Calculated properties

Crystal, Symmetry, System, Method, Result
Zr2IrPt3Si4, "P-4m2, #115", -, GGA-PBEsol, volume 15.8 Å³ per atom
VPt3Se4Te4, "P3m1, #156", spins antiparallel between neighbouring (0001) planes, HSE06+D3(BJ), calculated bandgap 0.00 eV
Co2Al3, "I4/mmm, #139", -, BLYP, magnetic moment 0.20 μB/atom
NbVB6, "Cm, #8", -, r2SCAN meta-GGA, N(E) within ~0.2 eV of E_F 0.138 states/eV per atom